Simulation summary

HSE06 hybrid DFT gives RbKP6 in P4/nbm a density of 1.918 g/cm³, a mean distance to the nearest neighbour of 2.359 Å, a lattice constant a of 7.777 Å and a lattice constant c of 8.887 Å.
HISS predicts that SnPb2S3 in Immm (started as Imm2) (remark: doubtful: the cell's symmetry or starting geometry may have kept it from a lower structure) has an energy relative to the Immm structure of 0.00 meV/atom.
MACE-MPA-0 (machine-learned potential) gives Ag2Co4TaTi in P-4m2 a shear modulus (Hill average) of 54.38 GPa, a Young's modulus (Hill average) of 147.6 GPa, an elastic constant C11 of 211.5 GPa, an elastic constant C12 of 185.3 GPa, an elastic constant C13 of 130.0 GPa and an elastic constant C33 of 241.7 GPa.
DFT (PBEsol) predicts that RuAg7 in I4/mmm has a density of states within about 0.4 eV of the Fermi level of 0.703 states/eV per atom, a shear modulus (Hill average) of 35.70 GPa, a Young's modulus (Hill average) of 98.17 GPa, a highest zone-centre vibration of the computed cell of 194.4 cm⁻¹, a largest spin moment on one atom of 0.849 μB and a Poisson's ratio (Hill average) of 0.375.
DFT (PBEsol) predicts that MnTa4 in I4/m has a theoretical band gap of 0.00 eV.
DFT (PBEsol) gives LiLu2OsO6 in P21/c (on the lattice of LiLa2OsO6) a largest spin moment on one atom of 2.026 μB.
TM predicts that Mo8W2Nb in C2/m (-2.4% biaxial strain in the (010) plane) has a density of states within about 0.4 eV of the Fermi level of 0.538 states/eV per atom.
B1WC predicts that ordered In0.625Ga0.375Te0.5Se0.5 in P3m1 has a theoretical smallest direct gap of 0.703 eV.